wurtzite AlN (P63mc), C on N's site next to S on N's site, charge +1, spin 1/2, about Cs symmetry, nucleus: Al with 3 N at 1.88 to 1.90 Å and 1 C at 1.94 Å, 1.94 Å from the atom with the most spin, mean of 2 alike / r²SCAN on HSE06 geometries / aluminum-27 nuclear quadrupole coupling eQV_zz/h: -4.64 MHz / integrated spin magnetization in the atom's Voronoi volume: 0.001 electrons